Computed values

Ca₂Y₃Bi₄Hf₃O₈ [Amm2]
functional: PBEsol
magnetization M: 0.00 μB/atom

praseodymium orthoborate [P2₁/m]
functional: HSE06
ρ_calc: 5.30 g/cm^3
signed distance to the hull of all other phases (positive above): 18 meV atom⁻¹